First-principles data

Within r²SCAN, C14 Laves phase ThTc2 is found to have a C11 of 211 GPa, a C12 of 206 GPa, a C13 of 126 GPa, a C33 of 216 GPa and a C44 of 10.7 GPa.
Within r²SCAN, CoIrGa2 [Fm-3m] is found to have an absorption cross section per unit volume of a small sphere in water from 400 to 700 nm of 17 μm²/μm³ and an absorption cross section per unit volume of a small sphere in water from 700 to 1350 nm of 5.5 μm²/μm³.
PrNi2As2 [P4/nmm] was studied in r²SCAN, where its free-carrier plasma frequency equals 3.89 eV, its square root of the mean-square Fermi velocity equals 5.38 ×10⁵ m/s, its interconnect figure of merit ρλ equals 18.5 ×10⁻¹⁶ Ω m², its lowest plasma frequency ω_p equals 3.07 eV, its Drude plasma energy (maximum over directions) equals 4.24 eV and its resistivity × MFP along the best axis equals 15.2 ×10⁻¹⁶ Ω m².
Pt6CuZn5 [Immm] was studied in r²SCAN, where its absorption cross section per unit volume of a small sphere in water from 400 to 700 nm equals 19 μm²/μm³ and its absorption cross section per unit volume of a small sphere in water from 700 to 1350 nm equals 5.7 μm²/μm³.